hybrid DFT (HSE06) gives a (100)-oriented surface of Na2CdGeO4 (space group I-4) (7.7 Å slab) an ionization potential of 7.18 eV. DFT (r2SCAN) gives a (110)-oriented surface of Cd4SnS5 (space group I4/mmm) (10.9 Å slab) an ionization potential of 4.61 eV. DFT (r2SCAN) gives a (010)-oriented surface of Ca5ZnO6 (space group C2/m) (14.9 Å slab) an ionization potential of 3.47 eV. HSEsol predicts that the (100) surface of CsAgCl2 (space group P4/nmm) (7.4 Å film) has an ionization potential of 6.20 eV. mTASK gives the (110) surface of CsZnBr3 (space group C2/m) (7.7 Å film) an ionization potential of 6.95 eV. hybrid DFT (HSE06) gives a two-dimensional structure of InSbSSe2 (remark: doubtful) an ionization potential of 5.70 eV. vdW-DF2 gives a (11-20)-oriented surface of 2H-barium nickelate (space group P6_3/mmc) (8.4 Å slab) an ionization potential of 5.37 eV. HISS predicts that a (010)-oriented surface of CsPbAs (space group R3m) (10.9 Å slab) has an ionization potential of 3.35 eV. HSE06@PBE predicts that a sheet of GeBiSbTe4 (space group C2/m) (1 layer) has an ionization potential of 5.17 eV. DFT (r2SCAN) gives a sheet of GaAlSeS (space group P3m1) (1 layer) (remark: doubtful) an ionization potential of 5.75 eV. N12-SX gives a (11-20)-oriented surface of HgIn4P4S (space group R3m) (4.2 Å slab) an ionization potential of 5.82 eV. DFT (PBEsol) gives the (11-20) surface of InZnVF6 (space group P312) (8.0 Å film) an ionization potential of 4.60 eV. DFT (PBEsol) predicts that a (001)-oriented surface of ordered Si0.5Sn0.5 (space group Fmmm) (d_slab = 5.5 Å, hydrogen termination) has an ionization potential of 4.89 eV. SCAN predicts that a (010)-oriented surface of BaCaCdPAs (space group Cmc2_1) (8.6 Å slab) has an ionization potential of 2.38 eV. DFT (PBEsol) predicts that a (110)-oriented surface of HfNH (space group F-43m) (5.2 Å slab) has an ionization potential of 4.62 eV. hybrid DFT (HSE06) gives a (100)-oriented surface of Pb4SnSSe4 (space group I4/m) (4.8 Å slab) an ionization potential of 4.67 eV. HISS gives a (110)-oriented surface of ZrNH (space group F-43m) (7.0 Å slab) an ionization potential of 5.17 eV. DFT (PBEsol) predicts that a neutral Se vacancy in a sheet of Ge2SSe (32-atom cell) has an ionization potential of 4.49 eV. DFT (LDA) gives the (010) surface of SnGeBi2Se5 (space group Cm) (11.6 Å film) an ionization potential of 4.93 eV. DFT (r2SCAN) gives a (11-20)-oriented surface of Sr2AsCl (space group R-3m) (8.9 Å slab) an ionization potential of 3.61 eV. DFT (r2SCAN) gives a (110)-oriented surface of CsNaMgO2 (space group C2/c) (10.0 Å slab) an ionization potential of 2.58 eV. r2SCAN+D3(BJ) gives a two-dimensional structure of ordered Hf0.5Ti0.5S0.5Se1.5 (space group Pm) (3-layer stack) (remark: doubtful) an ionization potential of 5.64 eV. DFT (r2SCAN) gives a (010)-oriented surface of Ba2RuO2Se2 (space group C2/m) (4.0 Å slab) an ionization potential of 3.62 eV. DFT (PBEsol) predicts that a (100) thin film of BeTl2SiTe4 (roughly 8 angstroms thick, using the ordered phase's crystallographic axes, outermost tellurium atoms replaced by selenium) has an ionization potential of 5.65 eV.